1. Cl substituting for Co at the coincidence interface of B20 CoSi(001) with TiN(001), one solute atom per 0.77 nm², matched at 4:9 surface cells, rotated by 0°, TiN strained by -2.4% and -2.4%: DFT-r2SCAN (remark: not checked against measurements; an idealized interface, with no sites tried inside the TiN; r2SCAN probably overstates its magnetism; the host has moments that may be an artifact; the interface was relaxed in a higher electronic state) E_seg at the TiN fracture surface vs. a bulk CoSi substitutional site (negative = bound) -8.21 eV